Crystal; Space group; Method; Remark; Result
Al3PAsSb; C2221; r2SCAN; -; harmonic average of the effective mass of holes over crystal directions 0.330 m0
Hf3Se2S3Te; P1; rVV10; -; "harmonic average of the effective mass of holes over crystal directions 0.307 m0; G_VRH 21.48 GPa; E_Hill 53.11 GPa; Γ-point frequency of the computational cell's topmost phonon branch 292.1 cm⁻¹; ΔE_mix vs. R3 Hf3Se5Te and R3 Hf3S5Te -0.321 meV per atom; ν_H 0.236"
MgIn2Se3S; P1; LDA; -; "harmonic average of the effective mass of holes over crystal directions 0.308 m0; ΔE_mix vs. I-4 MgIn2Se4 and I-4 MgIn2S4 1.998 meV per atom"
AgCuGa2SeSTe2; P1; r2SCAN; -; "harmonic average of the effective mass of holes over crystal directions 0.238 m0; Γ-point frequency of the computational cell's topmost phonon branch 311.5 cm⁻¹; ΔE_mix vs. C2 AgCuGa2Se2Te2 and C2 AgCuGa2S2Te2 -1.146 meV per atom"
YInSe2; Amm2; MVS; -; harmonic average of the effective mass of holes over crystal directions 0.091 m0
Pb2WO5; C2/c; HSE06; -; "harmonic average of the effective mass of holes over crystal directions 0.392 m0; G_VRH 33.11 GPa; E_Hill 86.58 GPa; Γ-point frequency of the computational cell's topmost phonon branch 892.4 cm⁻¹; ν_H 0.308; isotropic aggregate V_P 3.579 km/s"
ordered FeAl1.5Ga0.5; C2; HSE06; -; "harmonic average of the effective mass of holes over crystal directions 0.249 m0; ΔE_mix vs. Fddd FeAl2 and Fddd FeGa2 -9.407 meV per atom"
Be2CdHgTe4; I-4; HLE17; -; harmonic average of the effective mass of holes over crystal directions 0.493 m0
Rb3AuBr2; Immm; r2SCAN; -; harmonic average of the effective mass of holes over crystal directions 2.063 m0
ordered Sc0.25In0.25Al0.5N; C2/m; PBEsol; doubtful; harmonic average of the effective mass of holes over crystal directions 0.528 m0
ordered Cd0.5Hg0.25Zn0.25Te; Amm2; r2SCAN; -; harmonic average of the effective mass of holes over crystal directions 0.157 m0
BeZnBr4; I222; LDA; doubtful; harmonic average of the effective mass of holes over crystal directions 3.752 m0
BaCl4; P-1; PBEsol; -; "harmonic average of the effective mass of holes over crystal directions 2.119 m0; G_VRH 8.08 GPa; E_Hill 21.11 GPa; ν_H 0.306; isotropic aggregate V_P 2.938 km/s"
BaLaCuS2Se; Cmcm; vdW-DF2; -; harmonic average of the effective mass of holes over crystal directions 0.834 m0
LaAlBr6; Fm-3m; HSE06; doubtful; harmonic average of the effective mass of holes over crystal directions 1.361 m0
zirconium tungstate (ZrW2O8); P-3m1; rVV10; doubtful: it relaxed to a cell whose proportions differ from the given one's by over 8%; "harmonic average of the effective mass of holes over crystal directions 2.916 m0; single-crystal elastic constant C11 85.78 GPa; single-crystal elastic constant C12 105.4 GPa; single-crystal elastic constant C13 25.90 GPa; single-crystal elastic constant C33 12.17 GPa"
Zn4Hg2Se4TeS; Cm; r2SCAN; doubtful: the gap is so narrow that the bands may be inverted; harmonic average of the effective mass of holes over crystal directions 0.141 m0
In4Br3Cl; Cm; r2SCAN; -; "harmonic average of the effective mass of holes over crystal directions 0.352 m0; G_VRH 7.28 GPa; E_Hill 18.70 GPa; Γ-point frequency of the computational cell's topmost phonon branch 129.5 cm⁻¹; ΔE_mix vs. Cmcm InCl and Cmcm InBr 3.363 meV per atom; ν_H 0.285"
Co3NiF4Br4; Cm; r2SCAN; doubtful; harmonic average of the effective mass of holes over crystal directions 5.751 m0
Pb2Sn2Se3Te; Cm; r2SCAN; -; "harmonic average of the effective mass of holes over crystal directions 0.180 m0; Γ-point frequency of the computational cell's topmost phonon branch 141.5 cm⁻¹"
AlGaS3; Cc; BEEF-vdW; -; "harmonic average of the effective mass of holes over crystal directions 1.658 m0; G_VRH 24.15 GPa; E_Hill 58.08 GPa; Γ-point frequency of the computational cell's topmost phonon branch 480.5 cm⁻¹; ΔE_mix vs. Cc Ga2S3 and Cc Al2S3 2.853 meV per atom; ν_H 0.202"
Cd6HgS6Se; R3m; r²SCAN+rVV10; -; harmonic average of the effective mass of holes over crystal directions 0.336 m0
ordered SnS0.2Se0.4Te0.4; R3m; r2SCAN; doubtful: the gap is so narrow that the bands may be inverted; harmonic average of the effective mass of holes over crystal directions 2.268 m0
LiAgSe; Cmme; PBEsol; -; "harmonic average of the effective mass of holes over crystal directions 0.451 m0; G_VRH 6.46 GPa; E_Hill 18.25 GPa; ν_H 0.412; isotropic aggregate V_P 2.917 km/s"
ordered ZrS1.5Se0.5; C2/m; r²SCAN+D3(BJ); -; harmonic average of the effective mass of holes over crystal directions 0.359 m0
NaAgCd4Ga2Se8; Pm; r2SCAN; -; "harmonic average of the effective mass of holes over crystal directions 0.369 m0; Γ-point frequency of the computational cell's topmost phonon branch 256.7 cm⁻¹; ΔE_mix vs. Pmn21 AgCd2GaSe4 and Pmn21 NaCd2GaSe4 2.026 meV per atom"
CsCdP; P63/mmc; r2SCAN; -; harmonic average of the effective mass of holes over crystal directions 0.136 m0
Ca2SnPb3Te6; C2; r2SCAN; -; "harmonic average of the effective mass of holes over crystal directions 0.156 m0; ΔE_mix vs. Immm CaPb2Te3 and Immm CaSn2Te3 1.247 meV per atom"
Cs2SnCd2Te4; C2/m; LDA; -; harmonic average of the effective mass of holes over crystal directions 0.739 m0
ordered Mo0.25W0.75O3; P1; BEEF-vdW; -; "harmonic average of the effective mass of holes over crystal directions 1.879 m0; ΔE_mix vs. P21/c WO3 and P21/c MoO3 3.977 meV per atom"
sodium hydrogen selenide (NaHSe); C2; PBEsol; doubtful; harmonic average of the effective mass of holes over crystal directions 1.393 m0
Rb3AgBr2; I4/mmm; PBEsol; -; "harmonic average of the effective mass of holes over crystal directions 0.821 m0; G_VRH 5.54 GPa; E_Hill 14.32 GPa; single-crystal elastic constant C11 18.50 GPa; single-crystal elastic constant C12 12.62 GPa"